At the SevenNet-l3i5 (machine-learned potential) level, C at the N position (CN) in willemite-II Si3N4 (substituted fraction x = 1/16) shows a substitutional energy of 3.17 eV.
At the WC level, Pt substituting for Pd in L12 PdCu3 (Pm-3m) (1 in 8) (remark: doubtful: it includes the strain energy of another functional's geometry) shows a substitutional energy of -0.18 eV.
According to SevenNet-l3i5+D3(BJ) (machine-learned potential), Pt at the Co position (PtCo) in NbCoSn (I-4m2, tetragonal) (-1.5% biaxial strain in the (001) plane, 1/8 doping) has a substitutional energy of -0.40 eV.
According to PBEsol, Fe substituting for Mg in MgO (P42/mnm) (1 in 16) (remark: doubtful: it includes the strain energy of another functional's geometry) has a substitutional energy of 3.47 eV.
According to PET-OMat-S (machine-learned potential), Si at the P position (SiP) in Zn2PBr (R3m, rhombohedral) ((0001) biaxial strain ε_∥ = +1% (ordered-cell indexing), 1 of 7 sublattice sites) has a substitutional energy of 1.85 eV.
According to PBE, Ge at the P position (GeP) in hexagonal Na3P (P6_3/mmc, hexagonal) (substituted fraction x = 1/6) (remark: doubtful: it includes the strain energy of another functional's geometry) has a substitutional energy of 1.62 eV.
At the rev-vdW-DF2 level, N at the S position (NS) in PtPdSe3S (P2_1, monoclinic) (substituted fraction x = 1/4) shows a substitutional energy of 2.57 eV.
According to PBEsol, Mn at the Cu position (MnCu) (next to 2 Al, 4 Co and 8 Cu) in CoCu2Al (P4mm, tetragonal) (substituted fraction x = 1/16) has a substitutional energy of 0.06 eV.
At the LDA level, Fe at the Mo position (FeMo) (next to 6 S) in Mo2S3Se (R3m, rhombohedral) (substituted fraction x = 1/8) (remark: doubtful: it includes the strain energy of another functional's geometry) shows a substitutional energy of 2.86 eV.
At the MACE-MPA-0 (machine-learned potential) level, Ge at the Sb position (GeSb) in Al2PSb (R3m, rhombohedral) (substituted fraction x = 1/7) shows a substitutional energy of 0.35 eV.
At the MACE-MPA-0 (machine-learned potential) level, Zn at the Tl position (ZnTl) in Li4La2TlIn (R-3m, rhombohedral) (substituted fraction x = 1/4) shows a substitutional energy of 1.26 eV.
At the LDA level, C substituting for N (next to 2 Hf and 4 Ti) in HfTi5N6 (P-1) (1 in 12) (remark: doubtful: it includes the strain energy of another functional's geometry) shows a substitutional energy of 2.71 eV.
At the SevenNet-l3i5 (machine-learned potential) level, Zn at the Al position (ZnAl) in GaAlInP3 (P3m1, trigonal) (substituted fraction x = 1/4) shows a substitutional energy of 0.88 eV.
According to MACE-MPA-0 (machine-learned potential), Al at the Ge position (AlGe) (site 2 of 2) in GeSi2N4 (Pm, monoclinic) (substituted fraction x = 1/4) has a substitutional energy of -1.73 eV.
At the LDA level, P at the As position (PAs) (next to 3 Al and 1 In) in InAl2As3 (C222, orthorhombic) (substituted fraction x = 1/12) shows a substitutional energy of -0.16 eV.
At the PBE+D3(BJ) level, Br at the Se position (BrSe) (site 1 of 2) in Mo2SSe2Te (P3m1, trigonal) (substituted fraction x = 1/8) shows a substitutional energy of 1.01 eV.
At the PET-OMat-S (machine-learned potential) level, Al at the Ge position (AlGe) (site 1 of 2) in Ge2SbAuTe5 (P3m1, trigonal) (substituted fraction x = 1/8) (remark: doubtful: it includes the strain energy of another functional's geometry) shows a substitutional energy of -0.49 eV.
At the PET-OMat-S (machine-learned potential) level, Zr at the Y position (ZrY) in LaYAl2O6 (R32, rhombohedral) (substituted fraction x = 1/4) shows a substitutional energy of 2.41 eV.
According to PET-OMat-S (machine-learned potential), Se substituting for As (site 3 of 5) in Ga3Al3As5Sb (P3m1) (1 in 15) has a substitutional energy of -0.08 eV.
At the LDA level, Sb at the Si position (SbSi) in LiSi2N3 (Cmc2_1, orthorhombic) (substituted fraction x = 1/12) (remark: doubtful: it includes the strain energy of another functional's geometry) shows a substitutional energy of 6.89 eV.
According to r2SCAN, N at the C position (NC) in SiC (I4/mmm, tetragonal) (+2% biaxial strain in the (001) plane, 1/16 doping) (remark: doubtful: it includes the strain energy of another functional's geometry) has a substitutional energy of -1.85 eV.
At the PBEsol+D3(BJ) level, Cd substituting for Al (next to 12 Al) in CuAl3 (P4/mmm) (1 in 24) (remark: doubtful: it includes the strain energy of another functional's geometry) shows a substitutional energy of 0.69 eV.
According to PBEsol, S at the N position (SN) in WMoN2 (P6_3/mmc, hexagonal) (substituted fraction x = 1/16) has a substitutional energy of 2.33 eV.
According to PET-MAD-S 1.6 (machine-learned potential), Cl at the S position (ClS) (next to 3 Zr) in ZrMoS4 (P-6m2, hexagonal) (substituted fraction x = 1/16) (remark: doubtful: it includes the strain energy of another functional's geometry) has a substitutional energy of -1.24 eV.